Computed values

r2SCAN meta-GGA gives Ir14Er6CaSrSi14 (P4mm) a bulk modulus B0 of 109 GPa.

r2SCAN meta-GGA gives Ga7Li3N8 (Pmc21) a G-modulus of 93 GPa and a Young's modulus of elasticity of 225 GPa.

r2SCAN meta-GGA predicts that VUNaO6 (P21/c) has a bulk modulus B0 of 35 GPa.

r2SCAN meta-GGA gives Zr2TeO6 (P21/c) a ρ of 6.11 g/cc, a decomposition energy (negative if stable) of 58 meV/atom and an E_coh per atom of 6.21 eV/atom.